zinc blende boron phosphide in F-43m, Ru_B, q = +1 | PBEsol (remark: from a small supercell, whose images affect the defect strongly) | distance between Ru and its 4 nearest P neighbours 2.18 Å | stretching force constant between ruthenium and each of its 4 nearest phosphorus atoms 17.1 eV/Å²
gaseous HfCp2H⁻, triplet, anion of: bis(cyclopentadienyl)hydridohafnium | B2GP-PLYP-D3(BJ)//ωB97X-D3(BJ) (remark: a ground state's spin is unsure; more diffuse functions might bind the anion more) | relative electronic energy of the singlet (triplet = 0) -0.05 eV
non-crystalline In-Ga oxide of metal composition In:Ga = 1:2, O atom (bonded to 1 In and 2 Ga at 1.81 to 2.12 Å), pristine, quenched model 1 | HSE06 on r²SCAN geometries (remark: such values missed their lab check; a learned potential made the glass) | C_Q (e²qQ/h) of ¹⁷O 5.75 MHz
β-Si3N4 in P63/m, P on Si's site next to a vacancy of N, charge -1, spin 1/2, on the N site with 3 Si at a mean 1.74 Å, about C1 symmetry, nucleus: Si with 4 N at 1.73 to 1.74 Å, 3.14 Å from the atom with the most spin | HSE06 (remark: this charge is never the stable one; the isotropic part lacks core polarization) | ²⁹Si isotropic hyperfine coupling constant -35.0 MHz | axial component b of the ²⁹Si hyperfine tensor (A∥ = a + 2b) -1.86 MHz
a-InGaZnO (In:Ga:Zn = 3:1:1), O atom (neighbours In at 2.13 Å (which has 5 O), Ga at 2.16 Å (5 O), In at 2.22 Å (5 O), In at 2.27 Å (5 O)), defect-free quenched configuration #2, spectral broadening 1 eV, measured ZnO peak used as the energy calibration standard | r²SCAN with a full core hole (remark: such values missed their lab check; a learned potential made the glass) | leading-edge position of the O K-edge XAS at σ_abs = 0.25 Mb 531.38 eV | O K-edge XAS centroid (528–548 eV) 538.14 eV | O K-edge XAS peak position (1st of 4 peaks) 533.4 eV | E_peak (O K-edge XAS, 2nd of 4 peaks) 536.7 eV | O K-edge XAS peak energy E_peak (3rd of 4) 539.1 eV | O K-edge XANES peak energy (peak 4 of 4) 545.5 eV
SiO2 in non-crystalline form, reaction Si-O + CH3OH → Si-OCH3 + H-O of one molecule with one Si-O bond, single 1.63 Å bond picked for low TS energy, attacked Si 4-fold coordinated by O, leaving O 2-fold coordinated by Si, bond angle at that O 125° | r²SCAN on r²SCAN+rVV10 geometries (remark: barely checked against measurements; a learned potential made the glass; probably about 0.2 eV too low, to judge by coupled cluster on molecules) | E_TS (vs. free gas + empty glass) 0.58 eV | ΔE‡ relative to the molecule's lowest minimum beside the bond 0.48 eV
gas-phase ion-pair process e + CF3COOH → CF3CO2⁺ + H⁻ + e with the cation as an ion–neutral complex, parent molecule: trifluoroacetic acid | PBE0-D3(BJ)//ωB97X-D3(BJ) (remark: not checked against measurements) | thermodynamic threshold energy at 0 K 11.69 eV
a shorted capacitor of wurtzite ZnO (0001) between Si-ended CoSi2(111) electrodes, 8 cation planes thick, fluorite-type CoSi2 strained to fit the film, abrupt single-domain model, planes counted from the interface that the polarization points away from | r²SCAN+rVV10 (remark: not checked against measurements; an electrode reconstructed) | DOS at the Fermi level in cation layer 1 0.013 per eV per cation | DOS at the Fermi level in cation layer 2 0.0076 per eV per cation | DOS at the Fermi level in cation layer 3 0.0063 per eV per cation | DOS at the Fermi level in cation layer 4 0.0054 per eV per cation | DOS at the Fermi level in cation layer 5 0.0042 per eV per cation | DOS at the Fermi level in cation layer 6 0.0030 per eV per cation
surface reaction SiH3SiH2SiH2(ad) → SiH3SiH2(ad) + SiH2(ad) on Si-terminated TiSi2(021) (C49 phase, axis order a < c < b) | harmonic transition-state theory on r²SCAN+rVV10//rev-vdW-DF2 (remark: the same calculation in rev-vdW-DF2 missed its lab check on barriers) | log10(k_f/s⁻¹) at 200 °C 6.1 | log10(k_f/s⁻¹) at 300 °C 7.3 | log10(k_f/s⁻¹) at 400 °C 8.2 | log10(k_rev/s⁻¹) at 300 °C, per site at unit coverages 3.0
amorphous InGaZnO4 surface at a coverage of 6.9 OH per nm², Cl atom (in Cl3Ti; bonded to Ti; one of 2 alike) of the adsorbed product of the step O-H* + TiCl4 → O-TiCl3* + HCl, surface coverage 0.86 nm⁻² | PBEsol ΔSCF on r²SCAN+rVV10 geometries (remark: not checked against measurements; one small patch, and a learned potential made the glass; the surface is metastable, as it has a lower form; the product may have lower forms) | Cl 2p3/2 CLS vs. Ti-bonded Cl in gas-phase TiCl4 -2.62 eV
clean tungsten (110) surface, reaction Mo(cht)(CO)3 → C10H7MoO3* + H* (by C-H scission; Mo(cht)(CO)3 = tricarbonyl(cycloheptatriene)molybdenum) at a full inhibitor layer of aniline (bound by aniline → C6H6N* + ½ H2; 2.0 per nm²), less one molecule per cell,, 1.48 nm² supercell, gas pressure 10 Pa | transition-state theory on rev-vdW-DF2//r²SCAN+rVV10 (remark: not checked against measurements; with estimated vibrations) | Arrhenius parameter E_a for the rate constant from the adsorbed state at 250 °C 0.22 eV | log10[k(250 °C)/s⁻¹] for the adsorbed precursor state reacting 11.0 | lg(k_rev/s⁻¹), T = 250 °C 4.2 | base-10 logarithm of the reactive sticking coefficient, 250 °C 0.0
product complex (PC) for the ligand exchange SiF4(g) + AlH3(g) → SiHF3(g) + AlH2F(g), in the singlet electronic state | ωB97X-D3(BJ) | r_Al–F (bond formed during the reaction) 1.70 Å | MBO of the Al–F bond that forms in the reaction 0.90
Sn-substituted rutile TiO2 (1 Sn_Ti per 8-f.u. cell), P1 structure, (101) film constrained to the SnO2 lattice, directions refer to the ideal rutile unit cell | PBEsol (remark: not checked against measurements; for one orientation of the dopants) | length of lattice vector a 4.777 Å | cell length b 4.769 Å | lattice parameter c 2.951 Å | formula-unit volume 33.57 Å3 | largest deviation of α, β or γ from 90° 3.1 °
Cu in Fm-3m, Cl on Cu's site at the extrinsic stacking fault on (111) | r²SCAN (remark: not checked against measurements) | E_seg at the site nearest the fault plane, negative for binding -0.147 eV
bare Ge(100), with buckled dimers (p(2×2)), C atom (bonded to 3 H and O) of intact adsorbed MeOH, coverage 0.78 per nm² | r²SCAN+rVV10 | carbon–hydrogen bond length 1.09 Å | carbon–oxygen bond length 1.45 Å | z − z(top heavy atom of the adsorbate-free surface) 1.3 Å
adsorbate-free Rh(111), O atom (bonded to H and O, and to Rh of the surface) of intact adsorbed H2O2, surface coverage 1.01 nm⁻² | r²SCAN+rVV10 (remark: at best metastable, as a reacted form is lower) | oxygen–hydrogen bond length 0.97 Å | oxygen–oxygen bond length 1.46 Å | adsorbate–surface O–Rh bond length 2.19 Å | z − z(top heavy atom of the adsorbate-free surface) 2.3 Å